crystal & space group & case & theory & remark & result \\
\hline
CaLa$_2$Zn(110) & P4mm, tetragonal & 5.2 Å film & v2-sregTM & - & average DOS within approximately ±0.2 eV of the Fermi level 1.289 states/eV per atom \\
Au$_2$NiZn$_3$ & - & (101) film, about 9 Å thick (on the ordered crystal's own axes) & PBEsol & - & lattice parameter along the a axis 2.999 Å; b-axis length 9.829 Å; average nearest-neighbour interatomic distance 2.513 Å; thickness between the outermost atoms 7.380 Å \\
Mo$_3$S$_6$Se$_2$Ti & Pm, monoclinic & - & vdW-DF-C09 & - & average DOS within approximately ±0.4 eV of the Fermi level 0.333 states/eV per atom \\
CoCu$_4$Zr & F-43m, cubic & neutral vacancy on the cobalt sublattice (VCo), 24-atom cell & r2SCAN & - & mean outward NN displacement Δr around the defect 0.022 Å; maximum atomic displacement in the host lattice 0.045 Å \\
AsGeSbZn & I2$_1$2$_1$2$_1$, orthorhombic & - & LDA & doubtful: it includes the strain energy of another functional's geometry & ΔH$_f$ -0.02 eV per atom \\
BaNbO$_3$ & P6$_3$/mmc, hexagonal & antimony replacing niobium (SbNb), 1 in 8 & PBEsol & - & average DOS within approximately ±0.4 eV of the Fermi level 0.164 states/eV per atom \\
Ti5In4Al & P4/mmm & - & PBEsol+DMFT & - & maximum PM-phase persistent d-shell moment 0.463 μ_B; largest instantaneous d-electron local moment 1.696 μ_B; quasiparticle mass enhancement factor m*/m$_b$ 1.419 \\
HfNb$_2$Si$_2$Zr & I4mm, tetragonal & bismuth replacing silicon (BiSi) (next to 4 Hf, 4 Nb and 1 Zr), 1 in 10 & r2SCAN & - & lattice parameter along the a axis 3.852 Å; lattice constant c 14.82 Å; average distance from the dopant site to its 9 nearest neighbors 2.910 Å; change in average atomic volume 2.299 % \\
CaGe$_2$Ir$_2$ & I4/mmm, tetragonal & - & AM05 & - & average DOS within approximately ±0.4 eV of the Fermi level 0.304 states/eV per atom \\
Se$_4$SnZr & P2/m, monoclinic & sheet, 1 layer & rev-vdW-DF2 & - & WF 6.05 eV \\
La6RhZn2 & P-62m & neutral Rh interstitial, 27-atom cell, from the pure elements & TM & doubtful: it includes the strain energy of another functional's geometry & E$_{form}$ -1.21 eV \\
Li4SrAs2 & R-3m & (11-20) surface, 10.9 Å film & HSE06 & - & calculated direct band gap 1.659 eV \\
Fe3Ga2 & R-3m & (11-20) surface, 8.1 Å film & HSE06 & doubtful: the cells may be in different spin or electronic states, so their differences needn't come from the stated change & net magnetic moment μ 1.65 Bohr magnetons per atom \\
Ga$_3$InO$_{16}$V$_4$ & C2, monoclinic & - & r2SCAN & - & ΔH$_f$ -2.30 eV per atom \\
InNi$_4$Pd & F-43m, cubic & lead replacing indium (PbIn), 1 in 4 & r2SCAN & - & lattice parameter along the a axis 6.736 Å; average distance from the dopant site to its 16 nearest neighbors 2.843 Å; change in average atomic volume 0.978 % \\
Hf$_3$S$_8$Te$_2$Zr$_2$ & Cm, monoclinic & sheet, 1 layer & optPBE-vdW & - & valence band maximum below the vacuum level 5.29 eV \\
H$_2$INa & P2$_1$/m, monoclinic & sheet, 3 layers & N12 & - & electron affinity χ 1.32 eV \\
AuLa$_2$Ni$_2$ & Cmmm, orthorhombic & - & BEEF-vdW & - & average DOS within approximately ±0.4 eV of the Fermi level 0.793 states/eV per atom \\
Cd$_4$HgS$_6$Zn & P3m1, trigonal & neutral mercury antisite on the sulfur site (HgS) (site 5 of 6), 36-atom cell, from the pure elements & r2SCAN+D3(BJ)-ATM & - & E$_{form}$ 4.28 eV \\
Bi$_2$Hf$_6$Hg & P-62m, hexagonal & - & PET-OMAD-S (machine-learned potential) & - & ΔH$_f$ -0.16 eV per atom \\
AgErSi & P-62m, hexagonal & - & PBEsol & - & ΔH$_f$ -0.62 eV per atom \\
Rh2AsSb & P21/c & - & PBEsol & - & calculated energy gap 0.00 eV \\
BN$_4$PSi & R3, rhombohedral & - & HSE06 & - & calculated largest energy gap near the Fermi level 5.649 eV; calculated gap between the highest occupied and lowest unoccupied levels 5.649 eV \\
NbO$_5$V(100) & P4/nmm, tetragonal & 13.5 Å film & r2SCAN & - & valence band maximum below the vacuum level 7.89 eV \\
Ag$_2$BaBi$_2$(100) & P4/nmm, tetragonal & 9.9 Å film & optB88-vdW & - & WF 4.00 eV \\
CaGa$_5$PdPt(010) & Imm2, orthorhombic & 11.0 Å film & PBEsol & - & surface energy per unit area 1.11 J m⁻² \\
Au$_3$TiZn$_2$(110) & P4/mmm, tetragonal & 10.8 Å film & WC & - & calculated energy gap 0.00 eV \\
MoPt5 & - & (010) film, about 12 Å thick, with Ir for the outermost Pt & PBEsol & - & average DOS within approximately ±0.2 eV of the Fermi level 1.050 states/eV per atom \\
GaN$_4$ScY$_2$(010) & C2/m, monoclinic & 4.9 Å film & r2SCAN & - & average nearest-neighbour interatomic distance 2.159 Å; slab thickness d between the centres of the outermost atoms 3.350 Å; minimum atomic pair distance r$_{min}$ 2.071 Å \\
strontium hexaboride(110) & Pm-3m, cubic & 14.8 Å film & PBEsol+D3(BJ) & doubtful: it includes the strain energy of another functional's geometry & surface energy per unit area 3.41 J m⁻² \\
V5Sn & Cmmm & (100) surface, 4.3 Å film & PET-OMAD-S (machine-learned potential) & - & surface energy per unit area 2.01 J m⁻² \\
Ag8Cu & - & (100) film, about 9 Å thick ({731} on the underlying cubic axes) & WC & - & average DOS within approximately ±0.2 eV of the Fermi level 0.262 states/eV per atom \\